Compound, Symmetry, Functional, Remark, Result
tetragonal NbTi₂ZrN₄, P4/mmm, SevenNet-0 (machine-learned potential), -, elastic tensor component C44 70.28 GPa; ν (Hill average) 0.324; longitudinal wave velocity of the polycrystalline aggregate 8.251 km s⁻¹; transverse wave speed cT in a polycrystalline solid 4.211 km s⁻¹; Debye temperature from elastic constants 636.1 K
rhombohedral NiW₃Ta₂, R3̄m, MACE-MPA-0 (machine-learned potential), -, elastic tensor component C44 84.58 GPa; ν (Hill average) 0.343; longitudinal wave velocity of the polycrystalline aggregate 4.978 km s⁻¹; transverse wave speed cT in a polycrystalline solid 2.432 km s⁻¹; Debye temperature from elastic constants 320.6 K
tetragonal CuAuCo₂, P4/mmm, EAM (force field), doubtful: it relaxed to a cell whose proportions differ from the given one's by over 8%, elastic tensor component C44 72.30 GPa; ν (Hill average) 0.360; longitudinal wave velocity of the polycrystalline aggregate 4.142 km s⁻¹; transverse wave speed cT in a polycrystalline solid 1.935 km s⁻¹; Debye temperature from elastic constants 277.8 K
stannite-type HgCu₂SiTe₄, -, PET-OMAD-S (machine-learned potential), -, elastic tensor component C44 27.37 GPa; ν (Hill average) 0.340; longitudinal wave velocity of the polycrystalline aggregate 3.479 km s⁻¹; transverse wave speed cT in a polycrystalline solid 1.712 km s⁻¹; Debye temperature from elastic constants 189.6 K
rhombohedral GaAl₆P₄As₃, R3m, SevenNet-l3i5 (machine-learned potential), -, elastic tensor component C44 31.07 GPa; ν (Hill average) 0.294; Vickers hardness (empirical model) 5.459 GPa; longitudinal wave velocity of the polycrystalline aggregate 6.277 km s⁻¹; transverse wave speed cT in a polycrystalline solid 3.390 km s⁻¹; Debye temperature from elastic constants 402.8 K
hexagonal Sn₂PtTi₆, P6̄2m, MACE-MPA-0 (machine-learned potential), -, elastic tensor component C44 64.79 GPa; ν (Hill average) 0.351; longitudinal wave velocity of the polycrystalline aggregate 4.914 km s⁻¹; transverse wave speed cT in a polycrystalline solid 2.356 km s⁻¹; Debye temperature from elastic constants 300.7 K
cubic In₂PdF₆, Fm3̄m, DFT-LDA, -, elastic tensor component C44 4.91 GPa; ν (Hill average) 0.413; longitudinal wave velocity of the polycrystalline aggregate 2.685 km s⁻¹; transverse wave speed cT in a polycrystalline solid 1.034 km s⁻¹; Debye temperature from elastic constants 140.5 K
tetragonal RhZr₂Hf, P4/mmm, SevenNet-0 (machine-learned potential), -, elastic tensor component C44 11.50 GPa; ν (Hill average) 0.441; longitudinal wave velocity of the polycrystalline aggregate 3.820 km s⁻¹; transverse wave speed cT in a polycrystalline solid 1.244 km s⁻¹; Debye temperature from elastic constants 154.2 K
cubic TaAlPb₂O₆, Fm3̄m, WC, -, elastic tensor component C44 114.7 GPa; ν (Hill average) 0.272; longitudinal wave velocity of the polycrystalline aggregate 5.675 km s⁻¹; transverse wave speed cT in a polycrystalline solid 3.177 km s⁻¹; Debye temperature from elastic constants 458.8 K
rhombohedral Bi₃SbSe₂Te₄, R3m, PET-OMat-S+D3(BJ) (machine-learned potential), -, elastic tensor component C44 25.11 GPa; ν (Hill average) 0.288
tetragonal ordered Mg₀.₇₅Zn₀.₂₅Se, P4/mmm, SevenNet-l3i5 (machine-learned potential), -, elastic tensor component C44 36.14 GPa; ν (Hill average) 0.286; longitudinal wave velocity of the polycrystalline aggregate 4.922 km s⁻¹; transverse wave speed cT in a polycrystalline solid 2.695 km s⁻¹; Debye temperature from elastic constants 326.6 K
tetragonal ZnCuAgGeTe₄, I4̄, PET-MAD-S 1.6 (machine-learned potential), -, elastic tensor component C44 27.14 GPa; ν (Hill average) 0.327; longitudinal wave velocity of the polycrystalline aggregate 3.521 km s⁻¹; transverse wave speed cT in a polycrystalline solid 1.784 km s⁻¹; Debye temperature from elastic constants 193.9 K